First-principles data

When Mg-substituted InAlP2 (P-4m2, 12.5% of the In sublattice, dopant concentration 1.4×10²¹ cm⁻³) (ordered alloy, periodic array of neutral dopants, at the undoped r2SCAN lattice, no spin-orbit coupling) is calculated with HSE06 on r2SCAN geometries (remark: this method missed its lab check), the theoretical bandgap shift of the undoped host with the same number of holes and a uniform compensating background is 0.011 eV, the hole optical mass in the jellium-doped pure host at equal carrier density is 0.664 mₑ and the unscreened plasma energy of the undoped host at the same hole concentration with a jellium background is 1.68 eV. We ran TASK on r2SCAN+rVV10 geometries on HfS2 (P-3m1) with Br replacing 2.08% of the S atoms, i.e. 6.2×10²⁰ Br atoms per cm³ (bulk layered crystal, periodic array of neutral dopants, at the undoped r2SCAN+rVV10 lattice, no spin-orbit coupling) (remark: the same calculation in HSE06 missed its lab check) and found that its theoretical band gap change of the undoped host at the same electron concentration in a jellium background is 0.003 eV, its electron optical effective mass (undoped host, same electron concentration, jellium background) is 0.704 mₑ and its unscreened plasma energy Ep of the undoped host with an equal conduction-electron density on a uniform positive background is 1.10 eV.